Calculations on ordered Y3Al0.5Ga0.5N (Fm-3m) with PET-OMat-S (machine-learned potential) yield an average volume per atom of 21.6 Å3/atom.

With rMS-RPBEl, we obtain for Y3N2 (C2/m) an average volume per atom of 18.6 Å3/atom.

Calculations on ordered AlP0.8Sb0.2 (Imm2) with PBEsol yield an average volume per atom of 21.9 Å3/atom.

With r2SCAN, we obtain for In5N2PAs2 (Cm) an average volume per atom of 21.9 Å3/atom.

Calculations on TiMoGe2Si2 (Amm2) (-2% uniaxial strain along [001]) with CHGNet 0.3.0 (machine-learned potential) yield an average volume per atom of 14.9 Å3/atom.

Calculations on ThCr2Si2-type LaCo2P2 (I4/mmm) (at 6 GPa) with optB88-vdW yield an average volume per atom of 15.5 Å3/atom.

Calculations on Li2CaGeSe2S2 (Fmm2) with PET-OMAD-S (machine-learned potential) yield an average volume per atom of 20.5 Å3/atom.

With PBEsol, we obtain for ScMo5 (Cmmm) an average volume per atom of 15.8 Å3/atom.

With HSE06, we obtain for Rb2InLaI6 (R3) (at 1 GPa) an average volume per atom of 47.6 Å3/atom.

Calculations on ordered In0.5Al0.5Sb (P3m1) with HSE06 yield an average volume per atom of 32.1 Å3/atom.

With r2SCAN+D3(BJ), we obtain for NaMg2AlS4 (I-42m) (-2.4% biaxial strain in the (100) plane) an average volume per atom of 21.7 Å3/atom.

Calculations on Cu4TiS4 (I-42m) with r2SCAN yield an average volume per atom of 17.2 Å3/atom.